HSE06 (relaxed in HSE06) gives an H-occupied O vacancy in amorphous Sn-Zn oxide with Sn:Zn = 2:1 (site mean) (remark: a learned potential made the glass; not checked against measurements) an insertion energy per H into the vacancy from H2 gas, empty charge state 0, filled charge state +1, E_F = CBM (negative means favourable) of -0.61 eV and an insertion energy per H into the vacancy from H2 gas, empty charge state +2, filled charge state +1, E_F = CBM (negative means favourable) of -0.44 eV.